Computed values

Compound; System; Theory; Remark; Result
the aqueous cleavage of the Si-O bond of Si(OSiH3)F2-OSiH3 (a cluster model of SiO2) by HF2⁻; 2 further explicit waters, etchant at 1 mol/L, associative path; DLPNO-CCSD(T)/CBS//B3LYP-D4 plus ωB97M-V/SMD solvation; this method missed its lab check; "free energy of the Si–O bond-breaking transition state TS4 relative to the isolated reactants at 25 °C 8.2 kJ mol⁻¹; Gibbs energy ΔG of the post-reactive complex relative to the reactants at infinite separation (25 °C) -10.2 kJ mol⁻¹"
gas-phase ligand exchange Si(CH₃)₃(N(CH₃)₂) + CH₃SH → Si(CH₃)₃(SCH₃) + HN(CH₃)₂; -; PW6B95-D3(BJ)//ωB97X-D3(BJ); "the same calculation in ωB97M-V missed its lab check on activation energies; part of the path wasn't followed, so the barrier may be higher"; enthalpy of activation at 298 K (singlet pathway, from separated reactants) 78.7 kJ mol⁻¹
amorphous indium gallium zinc oxide with an atomic ratio of In:Ga:Zn = 3:1:1; "O atom (bonded to 2 In, 1 Ga and 1 Zn; 3.23 Å from the defect) at an O vacancy with one H 2.9 Å away (charge -1; as H on metal; the missing O was bonded to 2 In, 1 Ga and 1 Zn; the metals nearest to the vacant site are Ga at 1.4 Å, In at 2.0 Å, In at 2.2 Å, Zn at 2.4 Å and Ga at 3.2 Å)"; DFT-r2SCAN; "not checked against measurements; a learned potential made the glass; the structure isn't a minimum in HSE06; it may ionize in a larger cell; metals trap two of the electrons, and in HSE06 such forms are almost never as stable as charge +1; without the cell's charged background, about 0.2 eV higher per unit of positive charge; with the core hole its sign may differ"; "initial-state chemical shift of the O 1s binding energy from its mean in the defect-free film -0.01 eV; defect-induced initial-state shift in the O 1s binding energy of the same atom 0.07 eV"
N₂H₄ on rutile TiO₂(110) with a fluorinated surface of 5.2 terminal and 5.2 bridging F per nm²; molecularly adsorbed at 0.87 per nm²; RPBE-D3//r2SCAN+rVV10; "not checked against measurements; depends on the slab's thickness; the surface is metastable, as it has a lower form"; adsorption energy (negative if bound) -1.00 eV